Simulation summary

Within r²SCAN+D3(BJ), the (100) surface of Sn3Ge2Si in I-4m2 (4.3 Å film, hydrogen-capped) is found to have an E_surf with the bulk solid and H₂ molecules as reference states of 0.452 J m⁻².

Within r2SCAN, the (001) surface of ScNi8P2 in C2/m (6.7 Å film) is found to have a ⟨d_NN⟩ of 2.192 angstrom, a slab thickness between the outermost nuclei of 4.975 angstrom and a minimum interatomic distance of 2.114 angstrom.

Ta-site vanadium in Cu4 Pd1 Ta1 in F-43m (1/4 substitution) was studied in OFR2 (remark: doubtful: the average over energy may be far from the value at the Fermi level itself, and can even change the other way), where its DOS within ~0.4 eV of E_F equals 0.532 states/eV per atom.

A neutral Zr self-interstitial in Al2 P1 Zr6 in P-62m (27-atom simulation cell) was studied in HISS+SOC, where its DOS within ~0.4 eV of E_F equals 0.521 states/eV per atom.